Simulation summary

Formula & Symmetry & System & Functional & Result \\
\hline
PbCu$_{3}$Cr$_{4}$O$_{12}$ & R$\bar{3}$ & - & PBE+U & unit-cell parameter a 10.54 Å; length of lattice vector c 6.422 Å \\
Ta2NbC3 & C2/m & +2.4% uniaxial strain along [001] & DFT-PBE & volume 11.4 Å3/atom \\